Computed values

At the RPBE ΔSCF on r2SCAN+rVV10 geometries level, a surface Ta atom (bonded to H and 10 Ta, and to C and Si of the adsorbate; 0.2 Å above the adsorbate-free surface's top heavy atom) beside reacted SiHMe3 (split into C3H9Si (on Ta) and H (on Ta)) on bare Ta(110) (coverage 0.81 per nm²) (remark: its lab check passed, but had no case like this; other products may be lower) shows a core-level Ta 4f7/2 binding energy (from the Fermi level, calibrated to one measured line) of 22.08 eV and a core-level Ta 4f7/2 binding-energy shift (relative to the substrate's own line) of 0.51 eV. At the harmonic transition-state theory on optB88-vdW//rev-vdW-DF2 level, the reaction Ti(N(CH3)2)2Cl2* + Si* → Ti(N(CH3)2)2Cl* + SiCl* on Si/Ti-terminated C54-TiSi2(131) (axes a < b < c) (remark: the same calculation in rev-vdW-DF2 missed its lab check on barriers; the saddle has no imaginary mode on a rigid slab; the barrier may be too low, as DFT didn't follow the whole path) shows a log10 of the forward rate constant in s⁻¹ (200 °C, per site at unit coverages) of 0.4, a log10 of the forward rate constant in s⁻¹ (300 °C, per site at unit coverages) of 2.9, a log10 of the forward rate constant in s⁻¹ (400 °C, per site at unit coverages) of 4.6 and a log10 of the backward rate constant in s⁻¹ (300 °C, per site at unit coverages) of 2.2. At the r2SCAN molecular dynamics level, the recoil ejection of SiCl from the surface of Cl-terminated Si<sub>0.5</sub>Ge<sub>0.5</sub>(100)-(2×1) (one Cl per dimer atom) (kick 25° from the outward normal at a random open azimuth to the group SiCl as a whole, which has 3 Si-Ge bonds to the surface and whose Si lies 2.03 Å below the highest atom, 1.22 nm² cell at 0 K, one trajectory after a recoil of 7.851 eV) shows a kinetic energy of the SiCl along the normal (at 12.3 fs) of 5.50 eV, a kinetic energy of the SiCl along the normal (at 26.2 fs) of 3.56 eV, a kinetic energy of the SiCl along the normal (at 43.06 fs) of 2.19 eV, a kinetic energy of the SiCl along the normal (at 63.68 fs) of 1.83 eV, a kinetic energy of the SiCl along the normal (at 86.32 fs) of 1.54 eV and a kinetic energy of the SiCl along the normal (at 109.57 fs) of 1.29 eV. At the r2SCAN+rVV10//rev-vdW-DF2 level, the decomposition of surface-bound NH<sub>3</sub> to surface-bound NH<sub>2</sub> and H on Rh(211) with 9.4 coadsorbed NH per nm² (1.07 nm² cell) (remark: not checked against measurements; the slab's lower magnetic state isn't used) shows a reaction energy (each species adsorbed separately) of -0.20 eV. At the RPBE level, SeZn [F-43m, cubic] (in shear on (111) along [11-2], other stresses relaxed) shows a true shear stress (at 21% shear strain) of 2.97 GPa, a true shear stress (at 24.5% shear strain) of 3.25 GPa, a true shear stress (at 28% shear strain) of 3.49 GPa, a true shear stress (at 31.5% shear strain) of 3.69 GPa, a true shear stress (at 35% shear strain) of 3.88 GPa and a true shear stress (at 38.5% shear strain) of 4.05 GPa. At the PBEsol ΔSCF on r2SCAN+rVV10 geometries level, a C atom (bonded to 2 H, N and C; C-N 1.39 Å, C-C 1.51 Å) of intact adsorbed SiH3(NEt2) on Ir(111), with a quarter layer of O in fcc hollows (2×2) (coverage 0.98 per nm²) (remark: not checked against measurements; at best metastable, as a reacted form is lower) shows a core-level C 1s binding-energy shift (relative to C bonded to 2 H, N and C in gaseous SiH3(NEt2), after adding the adsorbate-free surface's work function) of -0.83 eV. At the r2SCAN level, an O atom (bonded to 1 In and 2 Ga; 3.98 Å from the defect) at interstitial H (charge -1; as a hydroxyl; nearest metals Ga at 2.4 Å, Zn at 2.6 Å, In at 3.0 Å, Ga at 3.1 Å and Ga at 3.5 Å) in In-Ga-Zn oxide (amorphous, 1:2:1 metal atomic ratio) (remark: such values missed their lab check; a learned potential made the glass; it may ionize in a larger cell; metals trap two of the electrons, and in HSE06 such forms are almost never as stable as charge +1) shows a quadrupole coupling C_Q of ¹⁷O of -5.10 MHz and a field-gradient asymmetry η of 0.88. According to r2SCAN+rVV10, the band of the antisymmetric Sn-H stretch of SnH3 bonded to Ge (one mode per cell) at the reacting site after the step SnH4(g) → SnH3* + H* (at neighbouring atoms of two dimers in one row (bare Ge and bare Ge)) on (2×1) reconstruction of clean Si(001) (2.4 nm² cell) (remark: the product may have lower forms) has a harmonic wavenumber of 1934 cm-1, an anharmonic wavenumber (Morse estimate) of 1870 cm-1 and a harmonic wavenumber with D in place of H of 1375 cm-1. According to r2SCAN, N on O's site near the interface of amorphous HfO2 on amorphous InGaZn4O7 (6.7 Å into the amorphous InGaZn4O7 from interface 1) (remark: one site in one model; a metastable level in HSE06; the glass itself may hold the carrier; includes a wider rearrangement of the stack; an unsure charge correction; its depth differs with its charge; the same calculation in HSE06 missed its lab check) has a transition level above valence band of amorphous InGaZn4O7 (+5/+4) of 1.01 eV. At the HISS level, N on Ge's site next to Sn on Ge's site in diamond-cubic Ge [Fd-3m] (net spin 1 μB at charge 0 and 0 μB at charge -1) (remark: such values missed their lab check) shows a vertical emission energy if radiative (electron capture at charge 0) of 0.18 eV, a vertical photoionization energy (electron release from charge -1) of 0.91 eV, a vertical emission energy if radiative (hole capture at charge -1) of 0.15 eV and a vertical photoionization energy (hole release from charge 0) of 0.89 eV. According to r2SCAN, an O atom (bonded to 1 Ga and 3 Zn; 3.27 Å from the defect) at interstitial H (charge -1; as a hydroxyl; nearest metals Zn at 2.2 Å, Zn at 2.4 Å, Zn at 2.5 Å, Zn at 2.6 Å and Zn at 2.7 Å) in a-GaZnO (Ga:Zn = 1:2) (remark: such values missed their lab check; a learned potential made the glass; metals trap two of the electrons, and in HSE06 such forms are almost never as stable as charge +1; includes a lasting rearrangement of the glass) has a quadrupole coupling C_Q of ¹⁷O of -2.26 MHz and a field-gradient asymmetry η of 0.66. According to RPBE, diffusion of the pair of substitutional Cl and a vacancy on Al sites along the Σ3 (112)[1-10] symmetric tilt grain boundary in CsCl-type RhAl (remark: not checked against measurements) has a migration barrier (along [1-10]) of 2.53 eV, a migration barrier (along [11-1]) of 3.16 eV, a migration barrier in the easiest direction minus the bulk's of 0.53 eV and a migration barrier in the easiest direction minus the bulk's, plus the segregation energy of -0.52 eV. At the r2SCAN+rVV10//rev-vdW-DF2 level, the reaction MoO2(acac)2(g) + 4 HCOOH(g) → Mo(s) + 11 HCHO(g) + 3 CO(g) (acac: acetylacetonate) (remark: this method missed its lab check, putting depositions too far uphill) shows an electronic reaction energy of 17.14 eV, a reaction free energy with each gas at 1 bar (200 °C) of 9.12 eV, a reaction free energy with each gas at 1 bar (300 °C) of 7.69 eV and a reaction free energy with each gas at 1 bar (400 °C) of 6.27 eV. At the r2SCAN level, a Ga atom (bonded to 4 O; 3.80 Å from the defect) at an O vacancy holding one H (charge +1; as H on metal; the missing O was bonded to 3 Ga; nearest metals Ga at 1.6 Å, Ga at 1.9 Å, Ga at 3.0 Å, Ga at 3.2 Å and Ga at 3.6 Å) in a-GaZnO (Ga:Zn = 5:1) (remark: such values missed their lab check; a learned potential made the glass; includes a lasting rearrangement of the glass) shows a quadrupole coupling C_Q of ⁷¹Ga of -17.6 MHz and a field-gradient asymmetry η of 0.56. At the r2SCAN level, monoclinic (P21/c) ZrO2 (clamped to the polar phase's (101) plane at +3% biaxial strain, in its own lowest orientation) (remark: not checked against measurements) shows an energy relative to the polar Pca21 film of -56.1 meV per formula unit. According to HSE06 ΔSCF on r2SCAN+rVV10 geometries, an O atom (in C3H10NOSn; bonded to H and Sn, and to Zn of the surface) of the adsorbed product of the step O-SnMe(NMe2)2* + H2O → O-SnMe(NMe2)(OH)* + HNMe2 (earlier: SnMe(NMe2)3 binds at O-H and loses NMe2 as HNMe2) on (0001)-oriented wurtzite-phase ZnO, surface-hydroxylated to 5.6 bridging OH groups/nm² (coverage 0.92 per nm²) (remark: not checked against measurements; the slab has an unscreened polarization field; the product may have lower forms) has a core-level O 1s binding-energy shift (relative to O bonded to 2 H in gaseous H2O) of -5.31 eV.